{"compound": "orthorhombic CoNiAlAs", "space_group": "No. 26", "method": "DFT (LDA)", "electronic DOS in a window of about ±0.2 eV centered on the Fermi energy [states/eV per atom]": 0.317}
{"compound": "orthorhombic Hf2NbN3", "space_group": "No. 71", "method": "DFT-PBEsol", "electronic DOS in a window of about ±0.2 eV centered on the Fermi energy [states/eV per atom]": 0.308}
{"compound": "cobalt disilicide (CoSi2)", "system": "(110)-cut slab, about 9 Å thick, with titanium in place of the outermost silicon", "method": "DFT-PBEsol", "electronic DOS in a window of about ±0.2 eV centered on the Fermi energy [states/eV per atom]": 0.637, "spin polarisation in the vicinity of the Fermi level [%]": 1.07, "largest on-site spin moment [μ_B]": 0.058}
{"compound": "(100) orthorhombic TaNbN2 surface", "space_group": "No. 44", "system": "d_slab = 4.4 Å", "method": "DFT-PBE", "electronic DOS in a window of about ±0.2 eV centered on the Fermi energy [states/eV per atom]": 0.848}
{"compound": "orthorhombic selenium (Se)", "space_group": "No. 55", "system": "(110)-oriented surface, d_slab = 10.9 Å", "method": "r2SCAN+D4", "remark": "doubtful", "electronic DOS in a window of about ±0.2 eV centered on the Fermi energy [states/eV per atom]": 0.404}
{"compound": "tetragonal barium disilicide (BaSi2)", "space_group": "No. 141", "system": "(110)-oriented surface, d_slab = 8.3 Å", "method": "DFT-PBE", "electronic DOS in a window of about ±0.2 eV centered on the Fermi energy [states/eV per atom]": 0.508}
{"compound": "orthorhombic Ta3MoCo2", "space_group": "No. 42", "method": "DFT-PBE", "electronic DOS in a window of about ±0.2 eV centered on the Fermi energy [states/eV per atom]": 0.901}
{"compound": "(010) orthorhombic W3GeSi5 surface", "space_group": "No. 44", "system": "d_slab = 9.8 Å", "method": "DFT-PBE", "electronic DOS in a window of about ±0.2 eV centered on the Fermi energy [states/eV per atom]": 0.518}
{"compound": "V3B4", "space_group": "Immm", "system": "(100) surface, 4.4 Å film", "method": "DFT (LDA)", "electronic DOS in a window of about ±0.2 eV centered on the Fermi energy [states/eV per atom]": 0.578}
{"compound": "(001) δ-titanium mononitride surface", "system": "d_slab = 6.3 Å", "method": "LDA (VWN)", "electronic DOS in a window of about ±0.2 eV centered on the Fermi energy [states/eV per atom]": 0.386}
{"compound": "PtPd", "system": "(100)-cut slab, ~9 Å thick ({111} of the parent cubic lattice), outermost Pd replaced by Au", "method": "PW91", "electronic DOS in a window of about ±0.2 eV centered on the Fermi energy [states/eV per atom]": 1.560}
{"compound": "PdTiMoSe6", "space_group": "Cm", "system": "sheet, 2 layers", "method": "PBE+D3(BJ)", "electronic DOS in a window of about ±0.2 eV centered on the Fermi energy [states/eV per atom]": 0.217}